DFT results

Within MACE-MPA-0 (machine-learned potential), Se substituting for N (site 1 of 6) in HfZr4TiN6 (space group P3m1) (1 in 18) is found to have a substitution energy of 3.18 eV.
A neutral Tl vacancy (10-fold site) in KTl (space group Cmce) (24-atom cell) was studied in SG4, where its calculated gap between filled and empty levels equals 0.000 eV.
Neutral Cu in an interstitial position (Cu_i) in monoclinic InAl7P5As3 (space group Cm) (32-atom cell, chemical potentials of the pure elements) was studied in r²SCAN+D4 (remark: doubtful: it includes the strain energy of another functional's geometry), where its defect formation energy equals 2.18 eV.
Within DFT-HSE06, the orthorhombic FeCoNi(001) surface (space group Pnma) (7.4 Å slab) is found to have a net moment of 1.95 μB per atom.
IrRh2Co4 (space group Imm2) was studied in DFT-r2SCAN (remark: doubtful), where its volume equals 12.4 Å³ per atom.
Within DFT-r2SCAN, the (001) surface of IrAsTe (space group P21/c) (15.5 Å film) is found to have an ionization potential of 5.03 eV.
the rhombohedral V3Ru3Ga2(11-20) surface (space group R3m) (4.2 Å slab) was studied in DFT-r2SCAN, where its density of states within about 0.2 eV of the Fermi level equals 0.753 states/eV per atom.
Within HSE12, the orthorhombic Mg5Rh6Cu(001) surface (space group Immm) (13.0 Å slab) is found to have a density of states within about 0.2 eV of the Fermi level of 0.509 states/eV per atom.
the orthorhombic-I hafnia(010) surface (10.0 Å slab) was studied in DFT-HSE06, where its surface energy equals 1.94 J/m².
As substituting for N (As_N) (site 2 of 8) in monoclinic Zn3In2Ge3N8 (space group Pm) (1 out of 16) was studied in r²SCAN+rVV10, where its substitution energy equals 1.72 eV.
The neutral W vacancy (Vac_W) (site 1 of 3) in trigonal VWN2 (space group P3m1) (48-atom cell, chemical potentials of the pure elements) was studied in PET-OMat-S (machine-learned potential), where its defect formation energy equals 0.80 eV.
Within DFT-r2SCAN, orthorhombic MgPt3 (space group Cmmm) is found to have a density of states within about 0.4 eV of the Fermi level of 0.631 states/eV per atom.
Within SG4, orthorhombic Ta4Mo2Zn3Ga (space group Amm2) (remark: doubtful: the cell and its end members may not have kept one structure) is found to have an energy of mixing from Ta2MoGa2 and Ta2MoZn2 in the P4/mbm structure of -24.80 meV/atom.
A (100)-cut slab of FePt2Ni8 (slab thickness of about 12 Å, indexed in the ordered cell, Pt atoms nearest the surface replaced with Mn) was studied in AM05, where its density of states within about 0.2 eV of the Fermi level equals 1.148 states/eV per atom, its spin polarisation near the Fermi level equals -60.54 % and its largest spin moment on one atom equals 3.962 μB.
Within r²SCAN+D3(BJ)-ATM, a neutral Sn-on-Au antisite defect (Sn_Au) (next to 1 Ag, 6 In and 1 Sn) in triclinic AgIn6Au5Sn3 (space group P1) (30-atom cell, chemical potentials of the pure elements) (remark: doubtful: it includes the strain energy of another functional's geometry) is found to have a defect formation energy of 1.06 eV.
Within DFT-PBEsol, Sc3RhIn3Sn2 (space group P-62m) is found to have a density of states within about 0.2 eV of the Fermi level of 0.366 states/eV per atom, a shear modulus (Hill average) of 44.31 GPa, a Young's modulus (Hill average) of 113.2 GPa, an elastic constant C11 of 139.7 GPa, an elastic constant C12 of 61.35 GPa and an elastic constant C13 of 59.03 GPa.
tetragonal Ti4MnCo5 (space group P4/mmm) was studied in DFT-r2SCAN, where its calculated band gap equals 0.00 eV.
Pt substituting for Cu (Pt_Cu) in orthorhombic Ag5Cu (space group Amm2) (1 out of 6) was studied in DFT-PBEsol, where its density of states within about 0.4 eV of the Fermi level equals 0.284 states/eV per atom.
Within DFT-HSE06, the cubic Mg2AuAg(110) surface (space group Fm-3m) (11.5 Å slab) is found to have a density of states within about 0.2 eV of the Fermi level of 0.318 states/eV per atom.
Ga3TeSeS (space group Cm) was studied in PBEsol+D3(BJ), where its hole mass (harmonic mean over directions) equals 0.412 m_e.
Within LAK, tetragonal Sr3PbSb2O (space group I4mm) (remark: doubtful: it includes the strain energy of another functional's geometry) is found to have an energy of formation of -1.44 eV per atom.
Cd substituting for Au (Cd_Au) (site 1 of 3) in orthorhombic Y4Au3Al (space group Pmm2) (1 out of 12) was studied in DFT-PBEsol, where its substitution energy equals 1.14 eV.
monoclinic ZrSeTe (space group Cm) was studied in SG4, where its density of states within about 0.4 eV of the Fermi level equals 0.262 states/eV per atom.
CdGa2HfO6 (space group P-3m1) was studied in DFT-r2SCAN, where its volume equals 11.7 Å³ per atom.
Within DFT-r2SCAN, the tetragonal YHfNi(100) surface (space group P4/nmm) (13.3 Å slab) is found to have a mean distance to the nearest neighbour of 2.536 Å, a distance between the film's outermost nuclei of 11.29 Å and a shortest distance between two atoms of 2.376 Å.
B substituting for C (B_C) (site 6 of 6) in rhombohedral Sn2Si5C6Ge (space group R3m) (B doping level: 16.7%) was studied in MS0, where its density of states within about 0.4 eV of the Fermi level equals 0.107 states/eV per atom.
Within HSEsol, the trigonal In2GaPSb2(11-20) surface (space group P3m1) (4.4 Å slab) is found to have an electron affinity of 3.58 eV.
the trigonal Ni2AgIn2(11-20) surface (space group P-3m1) (8.6 Å slab) was studied in r²SCAN+rVV10 (remark: doubtful: it includes the strain energy of another functional's geometry), where its surface energy equals 1.32 J/m².
The (10-10) surface of Ti2FeAl3 (space group P63/mmc) (8.7 Å film) was studied in PBEsol+DMFT, where its largest lasting moment of a d shell in the paramagnet equals 0.470 μB, its largest instantaneous moment of a d shell equals 1.831 μB and its mass enhancement of the quasiparticles equals 1.392.
Within GAM, a neutral Sn-on-S antisite defect (Sn_S) (next to 3 Pt) in trigonal Sn4PtS2Se8 (space group P3m1) (45-atom cell, chemical potentials of the pure elements) (remark: doubtful: it includes the strain energy of another functional's geometry) is found to have a defect formation energy of 0.58 eV.
Within DFT-r2SCAN, Au substituting for Pt (Au_Pt) (next to 9 Cu and 3 Pt) in orthorhombic PtCu (space group Pmc2_1) (1 out of 12) is found to have a substitution energy of 0.22 eV.
tetragonal HfZrIr6 (space group P4/mmm) was studied in DFT-r2SCAN, where its density of states within about 0.4 eV of the Fermi level equals 0.703 states/eV per atom.